First-principles data

At the r2SCAN+U level, monoclinic LiPuO<sub>2</sub> [P2<sub>1</sub>/c] shows an average QTAIM charge of Li of 0.88 e, an average QTAIM charge of Pu of 2.04 e and an average QTAIM charge of O of -1.46 e.
According to r2SCAN, Sc4PtAu3 [Pmmm] has a B<sub>0</sub> of 124 GPa.
According to r2SCAN+rVV10, monoclinic Cs<sub>3</sub>La<sub>2</sub>PuSe<sub>6</sub> [C2/m] has a mean atomic volume of 35.1 A^3/atom.
At the r2SCAN level, the 151Eu Mössbauer spectrum of Eu2Ni4GeSi3 [P4mm] shows an average isomer shift relative to EuF<sub>3</sub> of -6.1 mm/s.
At the r2SCAN level, cubic Sc<sub>4</sub>CuAg [F-43m] shows a mean atoms-in-molecules (AIM) basin volume for Sc of 14.5 Å3, a mean atoms-in-molecules (AIM) basin volume for Cu of 29.3 Å3 and a mean atoms-in-molecules (AIM) basin volume for Ag of 30.2 Å3.
At the r2SCAN level, CaPd4As2 [P42/mnm] shows a zz component of the Ca electric-field-gradient tensor in its principal axis system of -1.42 ×10²¹ V/m², a η of the EFG at Ca of 0.45, a magnitude of the Ca quadrupole coupling constant of 1.41 MHz, a highest pure quadrupole resonance frequency of calcium of 0.295 MHz, a zz component of the As electric-field-gradient tensor in its principal axis system of -5.00 ×10²¹ V/m² and a η of the EFG at As of 0.97.
At the r2SCAN level, ZnGaCr4S8 [F-43m] shows a Ga–S nearest-neighbor distance of 2.32 Å, a Zn–S nearest-neighbor distance of 2.33 Å and a Cr–S nearest-neighbor distance of 2.40 Å.
At the r2SCAN level, cubic Cr<sub>2</sub>Al<sub>3</sub> [P4<sub>1</sub>32] shows an ω<sub>p</sub> of 2.05 eV, a √⟨v_F²⟩ of 2.70 ×10⁵ m/s and a ρ<sub>0λ</sub> product of 34.6 ×10⁻¹⁶ Ω m².
According to r2SCAN+rVV10, monoclinic Y<sub>4</sub>NBr<sub>3</sub>Cl<sub>2</sub> [C2/m] has a formation enthalpy of -2.00 eV/atom.
At the r2SCAN level, trigonal ordered Sr<sub>0.5</sub>Ca<sub>0.5</sub>AuAl [P-3m1] shows a density of states at the Fermi level with spin-orbit coupling of 0.57 per eV per atom.
According to r2SCAN, LaCuGa6 [P4/mmm] has a ratio of absorption cross-section to particle volume for a small sphere suspended in water at wavelengths of 400 to 700 nm of 10 μm²/μm³ and a ratio of absorption cross-section to particle volume for a small sphere suspended in water at wavelengths of 700 to 1350 nm of 4.1 μm²/μm³.
At the r2SCAN level, tetragonal Rb<sub>3</sub>SiF<sub>7</sub> [P4/mbm] shows a conduction-band effective mass of 0.50 m_e.